Calculated properties

Compound	System	Theory	Remark	Result
In-Ga-Zn oxide (amorphous, 4:1:1 metal atomic ratio)	H on metal at an O vacancy holding one H (charge -1; with two electrons trapped on metals)	DFT (r2SCAN)	such values missed their lab check, which had only other elements; a learned potential made the glass; most sites may ionize in a larger cell; some sites aren't minima in HSE06; some sites include a lasting rearrangement of the glass; most sites are probably less stable than at charge +1	size of the quadrupole coupling C_Q of ²H (mean over the 4 sites where it's bonded to 3 In) 0.040 MHz; size of the quadrupole coupling C_Q of ²H (mean over the 3 sites where it's bonded to 1 In and 1 Ga) 0.080 MHz; size of the quadrupole coupling C_Q of ²H (mean over the 4 sites where it's bonded to 1 In and 1 Zn) 0.066 MHz
In-Ga-Zn oxide (amorphous, 4:2:3 metal atomic ratio)	hydroxyl's H at interstitial H (charge +1)	HSE06 on r2SCAN geometries	such values missed their lab check, which had only other elements; a learned potential made the glass; some sites aren't minima in HSE06; some sites include a lasting rearrangement of the glass	size of the quadrupole coupling C_Q of ²H (mean over 24 sites) 0.230 MHz; size of the quadrupole coupling C_Q of ²H (lowest of 24 sites) 0.135 MHz; size of the quadrupole coupling C_Q of ²H (highest of 24 sites) 0.301 MHz; scatter (1σ) of the size of the quadrupole coupling C_Q of ²H (over 24 sites) 0.049 MHz; size of the quadrupole coupling C_Q of ²H (mean over the 4 sites where its O is bonded to 3 In) 0.256 MHz